Simulation summary

C₂Br₃N (space group No. 14), at 1.5 GPa
functional: GAM
remark: doubtful
hole mass (harmonic mean over directions): 2.828 m_e

C₂H₁₀N₂OS₃W (space group No. 14)
functional: DFT-LDA
remark: doubtful
hole mass (harmonic mean over directions): 3.422 m_e

Li2KAsI6 (space group R-3)
functional: DFT (PBEsol)
remark: doubtful
hole mass (harmonic mean over directions): 0.986 m_e

Y2Si2O7 (space group P21/m), -0.5% biaxial strain in the (010) plane
functional: DFT (PBEsol)
remark: doubtful
hole mass (harmonic mean over directions): 4.081 m_e